Calculated properties

Compound & Symmetry & System & Functional & Remark & log₁₀ solubility of F (F/host atomic ratio) at 100 °C & log₁₀ solubility of F (F/host atomic ratio) at 400 °C & log₁₀ solubility of F (F/host atomic ratio) at 800 °C \\
\hline
AlCTa$_{2}$ & P6$_{3}$/mmc, #194 & fluorine at an interstitial site, in 1 bar HF + 1 bar H$_{2}$, provided no compound precipitates & r²SCAN+rVV10 on rescaled r²SCAN geometries & not checked against measurements & -8.7 & -6.9 & -6.0 \\